Relaxed structures from a DFT study of Er on Sn's site in Zn2SnO4 (P4122)

They can include metastable forms and reference structures, such as a clean host or a free molecule. Learned potentials proposed many of the starting structures, and made any amorphous part.

A periodic cell (ErO64Sn15Zn32, net moment 1 μB), relaxed in HSE06 with forces of up to 0.12 eV/Å left:
112
Lattice="6.133 6.133 -8.6148 6.133 -6.133 -8.6148 -6.133 6.133 -8.6148" pbc="T T T"
Zn 4.76 6.135 -23.7
O 4.536 3.208 -21.641
O 4.552 6.061 -21.598
O 7.708 3.192 -21.452
Zn 6.118 4.745 -21.537
Zn 4.584 7.68 -20.476
O 2.935 4.552 -19.482
O 2.885 1.584 -19.414
Sn 7.565 3.06 -19.393
O 6.204 4.555 -19.443
O 6.174 1.565 -19.313
O 9.05 1.587 -19.3
O 2.941 7.717 -19.296
Zn 4.588 4.565 -18.291
O 7.702 0.107 -17.28
O 7.74 2.949 -17.327
O 1.493 2.984 -17.349
O 1.561 6.205 -17.288
O 1.585 9.04 -17.335
O 10.684 0.069 -17.184
Er 3.026 1.383 -17.213
Sn 9.218 1.448 -17.242
Zn 6.202 1.515 -17.172
O 4.56 6.203 -17.172
Sn 3.056 7.551 -17.238
O 4.678 2.961 -17.104
Zn 1.533 4.574 -16.177
Zn 1.499 10.671 -16.166
O 9.354 1.582 -15.179
O 3.193 7.741 -15.182
O 6.014 -1.508 -15.055
O -0.048 1.57 -15.121
O 6.088 1.594 -15.104
Sn -1.422 3.059 -15.083
Sn 4.705 3.103 -15.066
Zn -1.391 6.131 -15.087
Zn 4.755 6.158 -15.072
O -0.086 7.709 -15.134
Sn -1.464 9.196 -15.081
O 9.318 -1.584 -14.989
O 3.2 -1.539 -15.001
O 3.309 1.545 -15.028
O 3.193 4.55 -14.988
O -0.075 4.565 -15.025
O 6.075 4.592 -15.009
O -0.094 10.679 -15.008
Zn 4.786 0.093 -14.867
Zn 1.582 1.549 -13.982
Zn 7.732 1.557 -13.988
Zn 1.543 7.681 -14.014
O 4.531 -2.919 -13.037
O -1.582 3.198 -13.025
O 4.567 3.234 -13
O -1.573 6.051 -12.987
O 4.549 6.082 -12.988
O 7.684 -2.903 -12.855
Sn 3.049 -1.45 -12.918
Zn 6.135 -1.419 -12.896
Sn 9.189 -1.439 -12.926
O 1.566 -0.081 -12.864
O 4.562 -0.092 -12.888
O 7.699 -0.072 -12.879
Sn 3.068 4.707 -12.928
Zn 0.008 4.752 -12.947
Zn 6.127 4.76 -12.919
O 1.571 6.069 -12.871
O 1.606 3.201 -12.837
O 7.733 3.194 -12.836
Zn -1.591 7.688 -11.871
Zn 4.585 1.586 -11.83
O 2.92 -1.597 -10.862
O -3.189 4.529 -10.882
O 0.099 4.542 -10.867
O 2.935 4.555 -10.867
Sn 7.572 -3.067 -10.776
O 6.199 -1.57 -10.831
Zn 1.378 -0.007 -10.765
Zn 7.515 -0.009 -10.773
Sn 1.467 3.058 -10.783
Sn 7.579 3.061 -10.78
O 6.204 4.544 -10.849
Zn 1.368 6.136 -10.757
O 6.184 -4.552 -10.744
O 0.077 1.581 -10.725
O 2.936 1.582 -10.674
O 6.213 1.572 -10.721
Zn -1.528 4.392 -9.819
Zn 4.582 -1.555 -9.698
Zn 4.595 4.584 -9.702
O 1.568 0.083 -8.669
O 1.583 2.946 -8.718
O -1.365 6.033 -8.693
O -4.69 6.083 -8.708
Zn 6.136 -4.756 -8.637
O 4.549 0.076 -8.572
Zn -0.001 1.387 -8.617
Sn 3.062 1.449 -8.612
Zn 6.125 1.387 -8.622
O 4.55 -3.203 -8.527
O -1.587 2.903 -8.536
O 4.545 2.934 -8.527
Zn 1.539 4.607 -7.551
Zn 1.558 -1.537 -7.533
O 3.187 1.583 -6.557
O -0.083 1.616 -6.518
Sn -1.46 3.1 -6.481
O 3.211 -1.593 -6.382
Zn 1.541 1.562 -5.376
Sn 3.064 -1.444 -4.329
O 1.57 -0.082 -4.28
Zn -1.567 1.566 -3.245
Zn 1.371 0.011 -2.17

A periodic cell (ErO64Sn15Zn32, net moment 1 μB), relaxed in DD-RSH-CAM with forces of up to 0.17 eV/Å left:
112
Lattice="6.133 6.133 -8.6148 6.133 -6.133 -8.6148 -6.133 6.133 -8.6148" pbc="T T T"
Zn 4.749 6.134 -23.7
O 4.527 3.204 -21.65
O 4.547 6.041 -21.599
Zn 6.118 4.731 -21.539
O 7.716 3.192 -21.441
Zn 4.59 7.667 -20.48
O 2.931 4.539 -19.491
O 2.877 1.592 -19.408
Sn 7.572 3.06 -19.395
O 6.223 4.551 -19.442
O 6.195 1.576 -19.31
O 9.05 1.594 -19.291
O 2.943 7.727 -19.284
Zn 4.598 4.571 -18.291
O 1.475 2.999 -17.365
O 7.71 0.128 -17.278
O 7.757 2.956 -17.338
O 1.567 6.224 -17.286
O 1.594 9.043 -17.344
O 10.673 0.083 -17.186
Er 3.007 1.42 -17.201
Zn 6.225 1.545 -17.162
Sn 9.219 1.457 -17.243
O 4.555 6.221 -17.176
Sn 3.057 7.56 -17.235
O 4.682 2.966 -17.084
Zn 1.521 4.588 -16.177
Zn 1.496 10.684 -16.167
O 9.355 1.59 -15.19
O 3.195 7.751 -15.191
O 6 -1.515 -15.057
O -0.064 1.578 -15.124
O 6.081 1.597 -15.1
Sn -1.433 3.061 -15.083
Sn 4.704 3.1 -15.055
Zn -1.403 6.133 -15.084
Zn 4.741 6.155 -15.073
O -0.102 7.714 -15.129
Sn -1.47 9.197 -15.079
O 9.319 -1.593 -14.979
O 3.206 -1.542 -14.987
O 3.316 1.552 -15.022
O 3.196 4.537 -14.98
O -0.094 4.56 -15.026
O 6.061 4.585 -15.005
O -0.107 10.674 -15.012
Zn 4.79 0.096 -14.829
Zn 1.575 1.544 -13.975
Zn 7.733 1.55 -13.984
Zn 1.539 7.676 -14.011
O 4.525 -2.918 -13.05
O -1.592 3.196 -13.036
O 4.565 3.231 -13.006
O -1.578 6.036 -12.984
O 4.542 6.062 -12.989
Sn 3.047 -1.459 -12.917
Zn 6.136 -1.426 -12.897
Sn 9.191 -1.449 -12.926
O 1.572 -0.099 -12.862
O 4.555 -0.111 -12.864
O 7.709 -0.088 -12.877
Zn 0.009 4.74 -12.949
Sn 3.069 4.691 -12.93
Zn 6.127 4.745 -12.918
O 1.581 6.049 -12.875
O 7.694 -2.903 -12.85
O 1.613 3.201 -12.827
O 7.743 3.192 -12.825
Zn -1.585 7.683 -11.868
Zn 4.567 7.692 -11.865
Zn 4.591 1.58 -11.818
O 2.919 -1.606 -10.872
O -3.193 4.513 -10.899
O 0.118 4.531 -10.872
O 2.937 4.55 -10.879
O 6.193 -4.547 -10.751
Sn 7.568 -3.066 -10.791
O 6.213 -1.571 -10.836
Zn 1.391 -0.006 -10.764
Zn 7.528 -0.009 -10.77
Sn 1.479 3.058 -10.785
Sn 7.583 3.06 -10.78
O 6.219 4.536 -10.849
Zn 1.376 6.137 -10.758
O 0.093 1.588 -10.726
O 2.936 1.591 -10.66
O 6.231 1.576 -10.718
Zn -1.523 4.348 -9.858
Zn 4.588 -1.547 -9.7
Zn 4.599 4.589 -9.701
O 1.574 0.101 -8.667
O 1.591 2.947 -8.729
O -1.376 6.028 -8.742
O -4.694 6.106 -8.71
Zn 6.117 -4.744 -8.646
O 4.544 0.093 -8.571
Zn -0.001 1.398 -8.616
Zn 6.126 1.4 -8.618
Sn 3.061 1.458 -8.611
O 4.54 -3.201 -8.516
O -1.595 2.9 -8.53
O 4.537 2.934 -8.515
Zn 1.533 4.615 -7.55
Zn 1.552 -1.527 -7.531
O 3.188 1.593 -6.567
O -0.101 1.618 -6.516
Sn -1.466 3.104 -6.484
O 3.21 -1.599 -6.372
Zn 1.535 1.555 -5.377
Sn 3.064 -1.451 -4.331
O 1.572 -0.101 -4.281
Zn 1.371 0.01 -2.175
